Formula, Symmetry, System, Method, Result, observed
orthorhombic intermetallic RbGa3, F222, -, GGA-PBE, computed largest energy gap near the Fermi level 0.342 eV, -
monoclinic ordered Mg0.5Zn0.5O, Pm, "tin on the magnesium site (site 3 of 3), 1 of 6 replaced", r²SCAN, computed largest energy gap near the Fermi level 0.938 eV; computed occupied-unoccupied gap 0.938 eV, "Mg0.5Zn0.5O (alloy): band gap 4.5 eV (film, metastable solid solution)"